DFT results

Ga3 Mo2 O12 W1 (space group No. 12) | PBEsol+DMFT | largest persistent d-electron local moment in the paramagnet 0.327 μB | largest instantaneous d-shell magnetic moment 1.579 μB | quasiparticle mass renormalization 1.496
Se1 Te1 V6 (space group No. 143) | PBEsol+DMFT | largest persistent d-electron local moment in the paramagnet 0.161 μB | largest instantaneous d-shell magnetic moment 1.888 μB | quasiparticle mass renormalization 1.262